Calculated properties

Y2Ir3Ge [P6_3/mmc] by DFT-r2SCAN -> average Bader volume of Y 14.0 Å3, average Bader volume of Ir 21.3 Å3, average Bader volume of Ge 14.7 Å3
Zr2NbZn6 [P6/mmm] by DFT-r2SCAN -> average Bader volume of Zr 15.4 Å3, average Bader volume of Nb 16.9 Å3, average Bader volume of Zn 16.6 Å3
Na2TaPN4 [I-4] by DFT-r2SCAN -> average Bader volume of Na 9.2 Å3, average Bader volume of Ta 12.3 Å3, average Bader volume of P 3.6 Å3, average Bader volume of N 18.4 Å3
Pt2SbS4 [I4_1/a] by DFT-r2SCAN -> average Bader volume of Pt 18.8 Å3, average Bader volume of Sb 19.0 Å3, average Bader volume of S 19.5 Å3
CsRbMoSeS2 [C2/m] by r2SCAN+rVV10 -> average Bader volume of Cs 39.0 Å3, average Bader volume of Rb 28.9 Å3, average Bader volume of Mo 16.8 Å3, average Bader volume of Se 43.6 Å3, average Bader volume of S 34.9 Å3
Ba2PtAg3In4 [P-4m2] by DFT-r2SCAN -> average Bader volume of Ba 28.1 Å3, average Bader volume of Pt 28.5 Å3, average Bader volume of Ag 26.2 Å3, average Bader volume of In 25.4 Å3
Mg5Ni [C2/m] by DFT-r2SCAN -> average Bader volume of Mg 12.4 Å3, average Bader volume of Ni 52.5 Å3
Ta4VMo5 [P4/mmm] by DFT-r2SCAN -> average Bader volume of Ta 15.4 Å3, average Bader volume of V 11.3 Å3, average Bader volume of Mo 17.8 Å3